Computed values

According to DFT (r2SCAN), substitutional Mg on Si sites at the (110) twin boundary of MnP-type NiSi (solute swapped for a Si atom 3.3 Å from the plane of the boundary, one per 0.68 nm² of boundary area) (remark: not checked against measurements) has a ΔE<sub>seg</sub> from a substitutional site in bulk NiSi (negative = attractive) of 0.01 eV.